According to DFT (r2SCAN), Rb₂IrF₆ in P-3m1 has a vibrational Helmholtz energy A_vib at 50 K of 41 meV atom⁻¹, a vibrational Helmholtz energy A_vib at 100 K of 36 meV atom⁻¹, a vibrational Helmholtz energy A_vib at 200 K of 17 meV atom⁻¹, a vibrational Helmholtz energy A_vib at 298 K of -12 meV atom⁻¹, a vibrational Helmholtz energy A_vib at 600 K of -141 meV atom⁻¹ and a vibrational Helmholtz energy A_vib at 1000 K of -371 meV atom⁻¹.
At the r²SCAN+rVV10 level, Ag₃TaS₄ in P-43m shows a vibrational Helmholtz energy A_vib at 50 K of 32 meV atom⁻¹, a vibrational Helmholtz energy A_vib at 100 K of 26 meV atom⁻¹, a vibrational Helmholtz energy A_vib at 200 K of 3 meV atom⁻¹, a vibrational Helmholtz energy A_vib at 298 K of -30 meV atom⁻¹, a vibrational Helmholtz energy A_vib at 600 K of -175 meV atom⁻¹ and a vibrational Helmholtz energy A_vib at 1000 K of -425 meV atom⁻¹.
At the DFT (r2SCAN) level, CaTiO₃ in P2₁/c shows a vibrational Helmholtz energy A_vib at 50 K of 69 meV atom⁻¹, a vibrational Helmholtz energy A_vib at 100 K of 67 meV atom⁻¹, a vibrational Helmholtz energy A_vib at 200 K of 59 meV atom⁻¹, a vibrational Helmholtz energy A_vib at 298 K of 44 meV atom⁻¹, a vibrational Helmholtz energy A_vib at 600 K of -38 meV atom⁻¹ and a vibrational Helmholtz energy A_vib at 1000 K of -203 meV atom⁻¹.
At the r²SCAN+U level, BaGdFe₂O₅ in Pmma shows a vibrational Helmholtz energy A_vib at 50 K of 53 meV atom⁻¹, a vibrational Helmholtz energy A_vib at 100 K of 51 meV atom⁻¹, a vibrational Helmholtz energy A_vib at 200 K of 38 meV atom⁻¹, a vibrational Helmholtz energy A_vib at 298 K of 17 meV atom⁻¹, a vibrational Helmholtz energy A_vib at 600 K of -85 meV atom⁻¹ and a vibrational Helmholtz energy A_vib at 1000 K of -279 meV atom⁻¹.
At the r²SCAN+rVV10 level, Cd₂Sn₂SbP₃ in C2 shows a vibrational Helmholtz energy A_vib at 50 K of 32 meV atom⁻¹, a vibrational Helmholtz energy A_vib at 100 K of 26 meV atom⁻¹, a vibrational Helmholtz energy A_vib at 200 K of 5 meV atom⁻¹, a vibrational Helmholtz energy A_vib at 298 K of -28 meV atom⁻¹, a vibrational Helmholtz energy A_vib at 600 K of -169 meV atom⁻¹ and a vibrational Helmholtz energy A_vib at 1000 K of -415 meV atom⁻¹.
At the r²SCAN+rVV10 level, BaPdS₂ in Cmcm shows a vibrational Helmholtz energy A_vib at 50 K of 31 meV atom⁻¹, a vibrational Helmholtz energy A_vib at 100 K of 26 meV atom⁻¹, a vibrational Helmholtz energy A_vib at 200 K of 5 meV atom⁻¹, a vibrational Helmholtz energy A_vib at 298 K of -27 meV atom⁻¹, a vibrational Helmholtz energy A_vib at 600 K of -167 meV atom⁻¹ and a vibrational Helmholtz energy A_vib at 1000 K of -411 meV atom⁻¹.
At the DFT (r2SCAN) level, Ti₆C₃N₂ in C2/m shows a vibrational Helmholtz energy A_vib at 50 K of 79 meV atom⁻¹, a vibrational Helmholtz energy A_vib at 100 K of 79 meV atom⁻¹, a vibrational Helmholtz energy A_vib at 200 K of 74 meV atom⁻¹, a vibrational Helmholtz energy A_vib at 298 K of 64 meV atom⁻¹, a vibrational Helmholtz energy A_vib at 600 K of -3 meV atom⁻¹ and a vibrational Helmholtz energy A_vib at 1000 K of -145 meV atom⁻¹.
At the r²SCAN+rVV10 level, Mn₂VSe₆ in C2/m shows a vibrational Helmholtz energy A_vib at 50 K of 29 meV atom⁻¹, a vibrational Helmholtz energy A_vib at 100 K of 25 meV atom⁻¹, a vibrational Helmholtz energy A_vib at 200 K of 6 meV atom⁻¹, a vibrational Helmholtz energy A_vib at 298 K of -25 meV atom⁻¹, a vibrational Helmholtz energy A_vib at 600 K of -162 meV atom⁻¹ and a vibrational Helmholtz energy A_vib at 1000 K of -404 meV atom⁻¹.
At the DFT (r2SCAN) level, LiMoO2(PO4) in P21/c shows a vibrational Helmholtz energy A_vib at 50 K of 87 meV atom⁻¹, a vibrational Helmholtz energy A_vib at 100 K of 86 meV atom⁻¹, a vibrational Helmholtz energy A_vib at 200 K of 78 meV atom⁻¹, a vibrational Helmholtz energy A_vib at 298 K of 65 meV atom⁻¹, a vibrational Helmholtz energy A_vib at 600 K of -10 meV atom⁻¹ and a vibrational Helmholtz energy A_vib at 1000 K of -161 meV atom⁻¹.
According to DFT (r2SCAN), melilite-type Ba₂ZnGe₂O₇ has a vibrational Helmholtz energy A_vib at 50 K of 61 meV atom⁻¹, a vibrational Helmholtz energy A_vib at 100 K of 59 meV atom⁻¹, a vibrational Helmholtz energy A_vib at 200 K of 46 meV atom⁻¹, a vibrational Helmholtz energy A_vib at 298 K of 25 meV atom⁻¹, a vibrational Helmholtz energy A_vib at 600 K of -75 meV atom⁻¹ and a vibrational Helmholtz energy A_vib at 1000 K of -264 meV atom⁻¹.
According to DFT (r2SCAN), BaSb₂B₄O₁₂ in C2/c has a vibrational Helmholtz energy A_vib at 50 K of 102 meV atom⁻¹, a vibrational Helmholtz energy A_vib at 100 K of 101 meV atom⁻¹, a vibrational Helmholtz energy A_vib at 200 K of 93 meV atom⁻¹, a vibrational Helmholtz energy A_vib at 298 K of 80 meV atom⁻¹, a vibrational Helmholtz energy A_vib at 600 K of 10 meV atom⁻¹ and a vibrational Helmholtz energy A_vib at 1000 K of -132 meV atom⁻¹.
At the r²SCAN+U level, Ca2Mn(PO4)2·2H2O in P-1 shows a vibrational Helmholtz energy A_vib at 50 K of 131 meV atom⁻¹, a vibrational Helmholtz energy A_vib at 100 K of 130 meV atom⁻¹, a vibrational Helmholtz energy A_vib at 200 K of 124 meV atom⁻¹, a vibrational Helmholtz energy A_vib at 298 K of 112 meV atom⁻¹, a vibrational Helmholtz energy A_vib at 600 K of 46 meV atom⁻¹ and a vibrational Helmholtz energy A_vib at 1000 K of -88 meV atom⁻¹.
According to DFT (r2SCAN), Fe3Ge2 in R-3m has a vibrational Helmholtz energy A_vib at 50 K of 36 meV atom⁻¹, a vibrational Helmholtz energy A_vib at 100 K of 34 meV atom⁻¹, a vibrational Helmholtz energy A_vib at 200 K of 19 meV atom⁻¹, a vibrational Helmholtz energy A_vib at 298 K of -6 meV atom⁻¹, a vibrational Helmholtz energy A_vib at 600 K of -125 meV atom⁻¹ and a vibrational Helmholtz energy A_vib at 1000 K of -342 meV atom⁻¹.
According to DFT (r2SCAN), BaGe(BO3)2 in R-3 has a vibrational Helmholtz energy A_vib at 50 K of 98 meV atom⁻¹, a vibrational Helmholtz energy A_vib at 100 K of 97 meV atom⁻¹, a vibrational Helmholtz energy A_vib at 200 K of 89 meV atom⁻¹, a vibrational Helmholtz energy A_vib at 298 K of 75 meV atom⁻¹, a vibrational Helmholtz energy A_vib at 600 K of 4 meV atom⁻¹ and a vibrational Helmholtz energy A_vib at 1000 K of -142 meV atom⁻¹.
At the DFT (r2SCAN) level, Cu2MgSiSeS3 in Cm shows a vibrational Helmholtz energy A_vib at 50 K of 42 meV atom⁻¹, a vibrational Helmholtz energy A_vib at 100 K of 39 meV atom⁻¹, a vibrational Helmholtz energy A_vib at 200 K of 23 meV atom⁻¹, a vibrational Helmholtz energy A_vib at 298 K of -2 meV atom⁻¹, a vibrational Helmholtz energy A_vib at 600 K of -121 meV atom⁻¹ and a vibrational Helmholtz energy A_vib at 1000 K of -337 meV atom⁻¹.
At the DFT (r2SCAN) level, CsReO₄ in Pnma shows a vibrational Helmholtz energy A_vib at 50 K of 61 meV atom⁻¹, a vibrational Helmholtz energy A_vib at 100 K of 54 meV atom⁻¹, a vibrational Helmholtz energy A_vib at 200 K of 32 meV atom⁻¹, a vibrational Helmholtz energy A_vib at 298 K of 2 meV atom⁻¹, a vibrational Helmholtz energy A_vib at 600 K of -128 meV atom⁻¹ and a vibrational Helmholtz energy A_vib at 1000 K of -354 meV atom⁻¹.